Computed values

GGA-PBEsol run on barium gadolinium oxide BaGd₂O₃ (P3̄m1, #164) (remark: not the ground state) finished: total magnetic moment per atom = 2.28 μ_B/atom
r²SCAN run on Ca6HfSe5S3 (Fmm2) finished: average ε∞ = 4.990, mean long-wavelength refractive index = 2.234
r²SCAN run on intermetallic V₄MoAl (P4/mmm, #123), pressure: 2 GPa finished: softest optical mode frequency at q = 0 (negative if unstable) = 100.3 cm⁻¹
GFN1-xTB (tight binding) run on Si₂CGe (I4̄2d, #122), -1.5% (001) biaxial strain finished: volume = 15.9 Å³/atom
rVV10 run on B₄PN₃ (Imm2, #44) finished: direction-averaged hole mass mh (harmonic mean) = 0.758 m0, largest normal-mode wavenumber at the simulation cell's Brillouin-zone center = 1257 cm⁻¹
r²SCAN run on intermetallic MnIn₂ (P4/mmm, #123) finished: total magnetic moment per atom = 1.13 μ_B/atom
HSE run on SrZnOTe (P6₃mc, #186), (101̄0) biaxial strain, ε∥ = +1.5%, ε⊥ = 0 finished: theoretical direct gap Eg,dir = 2.716 eV
GGA-PBEsol run on alpha-PbO2-type tin(IV) oxide (Pbcn, #60), +1.6% (001) biaxial strain (remark: without LO-TO splitting) finished: highest Γ-point phonon frequency = 691 cm⁻¹; vs measured: unstrained SnO2 (rutile, P42/mnm): highest zone-centre phonon = 776 cm⁻¹ (single crystal, B2g, Raman)